Simulation summary

r²SCAN run on LaZrCu2 (space group P4/mmm) finished: ε_2 at 0.5 eV excluding the intraband (Drude) term = 44, ε_2 at 0.75 eV excluding the intraband (Drude) term = 40, ε_2 at 1 eV excluding the intraband (Drude) term = 27, ε_2 at 1.25 eV excluding the intraband (Drude) term = 20, ε_2 at 1.5 eV excluding the intraband (Drude) term = 17, ε_2 at 2 eV excluding the intraband (Drude) term = 15
HSE run on RbAuInCl6 (space group C2) finished: calculated smallest direct band-gap energy E_g,dir = 1.85 eV, calculated band gap with SOC = 1.71 eV